| crystal | case | functional | remark | result |
|---|---|---|---|---|
| saddle point for O migration into the Al/Rh-terminated (110) surface of RhAl | 1.3 O atoms/nm², between its most stable site up to 2.15 Å deep and that 2.15 to 4.3 Å deep | rev-vdW-DF2 | - | largest shift in a host atom's position 0.33 angstrom; host strain energy E_strain 1.57 eV |
| atomic O on the Si/Ti-terminated C54-TiSi2(131) surface | axes a < b < c, the most weakly bound atom of an adsorbed layer of 9.5 O atoms/nm² (7 per cell), with the others left on the surface, most stable site | rev-vdW-DF2 | - | maximum host-atom displacement induced by all O atoms in the cell 0.91 angstrom; host-lattice strain energy per cell due to all O atoms 1.84 eV |
| subsurface N_i in PtSi(011) (Si termination) | axes b < a < c, 1.3 N atoms/nm², most stable site up to 2.37 Å deep | rev-vdW-DF2 | a whole plane shifted sideways, so it may depend on the slab's size | largest shift in a host atom's position 0.53 angstrom; host strain energy E_strain 1.82 eV |
| adatom of hydrogen on the (10-11)-oriented ruthenium surface | the most weakly bound atom of an adsorbed layer of 10.6 H atoms/nm² (7 per cell), with the others left on the surface, most stable site | rev-vdW-DF2 | - | maximum host-atom displacement induced by all H atoms in the cell 0.04 angstrom; host-lattice strain energy per cell due to all H atoms 0.08 eV |
| atomic F on the Cu(110) surface | 1.8 F atoms/nm², most stable site | rev-vdW-DF2 | has an imaginary mode, so a lower structure may lie near | largest shift in a host atom's position 0.12 angstrom; host strain energy E_strain 0.07 eV |
| atomic fluorine adsorbed on the Al–Ru-terminated (110) surface of RuAl | the most weakly bound atom of an adsorbed layer of 5.3 F atoms/nm² (4 per cell), with the others left on the surface, most stable site | rev-vdW-DF2 | - | maximum host-atom displacement induced by all F atoms in the cell 0.22 angstrom; host-lattice strain energy per cell due to all F atoms 0.70 eV |
| transition state of fluorine in-diffusion at the silicon-terminated TaSi₂(10-12) surface | the most weakly bound atom of an adsorbed layer of 9.8 F atoms/nm² (10 per cell), with the others left on the surface, between its most stable site on the surface and that up to 2.15 Å deep | rev-vdW-DF2 | the layer reconstructs the surface, and other reconstructions may be lower; the saddle leads to a state with another adatom moved | maximum host-atom displacement induced by all F atoms in the cell 1.33 angstrom; host-lattice strain energy per cell due to all F atoms 5.51 eV |
| TS for inward diffusion of Cl at Mo(111) | 1.9 Cl atoms/nm², between its most stable site on the surface and that 2.15 to 4.3 Å deep | rev-vdW-DF2 | the saddle leads to a state with a displaced host atom | largest shift in a host atom's position 0.65 angstrom; host strain energy E_strain 4.18 eV |